Calculated properties

- Al3CuRu2 (space group #156): PET-MAD-S 1.6 (machine-learned potential) min. optical phonon freq. at Γ (imag. as negative) 74.64 cm^-1
- TiSnS2Se2 (space group #156): LDA volume per atom 21.3 Å^3/atom
- Al2GaB2As5 (space group #160): mTASK calculated band-gap energy 0.87 eV
- AlCd2LiSe4 (space group #121): N12 incompressibility 43 GPa
- ordered Mg0.25Cd0.25Zn0.5S (space group #121), +1.5% uniaxial strain along [110], other dimensions held: PBEsol min. optical phonon freq. at Γ (imag. as negative) 74.90 cm^-1, orientationally averaged electronic relative permittivity εr,∞ 5.594, orientationally averaged refractive index in the long-wavelength limit 2.365
- Pb2Cu2ScCa (space group #164): r²SCAN calculated band-gap energy 0.00 eV
- Zn3Ru (space group P63/mmc): PBEsol incompressibility 157 GPa
- Cd3Mg2S4Se (space group R3m): r²SCAN conduction-band effective mass 0.20 m_0
- K2AsOF5 (space group I4mm): HSE06 (remark: doubtful) hole eff. mass (directional harmonic avg.) 4.495 m_0
- Sn2Cd2MgTe5 (space group #119): HSE06 calculated minimum vertical band gap 1.203 eV
- hcp Al (space group P63/mmc), +1.6% uniaxial strain along [0001], other dimensions held: HISS calculated band-gap energy 0.00 eV; vs expt.: unstrained Al (phase not stated): band gap 0 eV (a metal, no gap)
- BN (space group F-43m), +2% uniaxial strain along [001], other dimensions held: non-SCC DFTB (tight binding) elastic strain energy 4.923 meV atom⁻¹, uniaxial stress (+ tensile, − compressive) 12.26 GPa
- ordered Sr1.5Ca0.5Mg (space group #123): AM05 E_form -0.02 eV per atom
- Ta2CSn (space group #166): HSE06 min. optical phonon freq. at Γ (imag. as negative) 68.45 cm^-1
- RuZr2Mg3 (space group #123): PBEsol min. optical phonon freq. at Γ (imag. as negative) 43.50 cm^-1
- SnSTe (space group C2/m), +1.6% biaxial strain in the (100) plane: rVV10 volume per atom 29.6 Å^3/atom
- ordered SrZn2Al0.5In0.5Si (space group #5): r²SCAN min. optical phonon freq. at Γ (imag. as negative) 85.92 cm^-1
- BiPbCsBr6 (space group #149): PBEsol volume per atom 43.4 Å^3/atom
- MgCN2 (space group R-3m), +3% uniaxial strain along [0001]: PBEsol (remark: without LO-TO splitting) highest optical phonon frequency at Γ 2118 cm^-1
- HgFe2Y3 (space group #123): HSE06 (remark: not the ground state; doubtful) E_form -0.19 eV per atom
- ordered HgSn2Se2.5Te0.5 (space group #156): PBEsol N(E) within ~0.4 eV of EF 0.361 states/eV per atom
- HgZn4S5 (space group I-4), +0.8% biaxial strain in the (001) plane: HSE06 calculated minimum vertical band gap 2.517 eV
- Mg2Cd3Te5 (space group R3m): PBEsol (remark: doubtful) orientationally averaged electronic relative permittivity εr,∞ 7.380, orientationally averaged refractive index in the long-wavelength limit 2.716
- CdBa2C3N6 (space group #12): PBEsol (remark: doubtful: the cell and its end members may not have kept one structure) ΔE_mix vs. R-3m CdCN2 and R-3m BaCN2 20.41 meV atom⁻¹